formula & symmetry & method & result \\
\hline
ZrInSi$_2$ (zirconium indium silicide) & No. 123 & PBEsol & lowest optical phonon frequency at Γ (imaginary shown as negative) 79.43 cm⁻¹ \\
Hf-Zr-Mo-Cr compound Hf$_3$ZrMo$_6$Cr$_2$ & No. 160 & MACE-MPA-0 (machine-learned potential) & S-wave velocity of the polycrystalline material 2.508 km s⁻¹; θ$_D$ from elastic constants 324.0 K \\